Calculated properties

Task: estimate the r2SCAN-D4//PBE0-D3(BJ) result for the gas-phase reaction CHCF → CCF + H.
Answer: reaction enthalpy at 298 K 534.1 kJ/mol